{"formula": "substitution of Si by Mn at the coherent interface formed by C54 TiSi₂(001) and the O-terminated (0001) surface of α-quartz SiO₂", "case": "substituting for Si 1.3 Å from the interface plane, 1 solute per 0.59 nm², 1:1 surface-cell match, 0.1° rotation, SiO₂ strained -2.9% and -3.4%, a < b < c setting", "xc": "DFT (r2SCAN)", "remark": "not checked against measurements; an idealized interface, with no sites tried inside the SiO2", "segregation energy from a substitutional site in bulk TiSi2 (negative if bound) [eV]": -1.19}
{"formula": "Mn on the Ti site at the (131) twin boundary in C54 TiSi₂", "case": "substituting on the most open Ti site, one solute atom per 0.73 nm², with a the shortest axis and c the longest", "xc": "DFT (r2SCAN)", "remark": "not checked against measurements", "segregation energy from a substitutional site in bulk TiSi2 (negative if bound) [eV]": -0.17}